DFT-LDA run on W7Nb [P-4m2] finished: calculated band gap = 0.00 eV
GW (G0W0@PBE) run on 1T-SnS2 finished: calculated band gap = 2.06 eV; vs measured: band gap 2.1 eV (n-type)
HSE run on In2GaScN4 (indium gallium scandium nitride) [No. 6] finished: calculated band gap = 2.03 eV
PBE0 run on kyanite (Al2SiO5) finished: calculated band gap = 7.95 eV; vs measured: band gap 9.4 eV (kyanite, 300 K, normal-incidence specular reflectance)